Simulation summary

gaseous MoOF4, name: tetrafluorooxomolybdenum by binary-encounter-Bethe (BEB) theory on Hartree-Fock orbitals with an ωB97M-V threshold (remark: not checked against measurements; Hartree-Fock's electronic state may differ from DFT's) => total EI cross section (15 eV) 0.0403 Å², total EI cross section (20 eV) 0.599 Å², total EI cross section (30 eV) 3.01 Å², total EI cross section (50 eV) 5.86 Å², total EI cross section (70 eV) 7.20 Å², total EI cross section (100 eV) 7.95 Å²
InGaZnO4 (space group P2/m), interstitial O, Ga and Zn ordered in rows, charge -1, spin 1/2, about Cs symmetry, nucleus: In with 6 O at 2.12 to 2.24 Å, 5.96 Å from the atom with the most spin, mean of 2 alike by HSE06 (remark: this charge is never the stable one; the state is in doubt) => quadrupolar coupling constant CQ of ¹¹⁵In 184 MHz, EFG asymmetry parameter η 0.33, N↑ − N↓ in the atom's Voronoi cell 0.000 electrons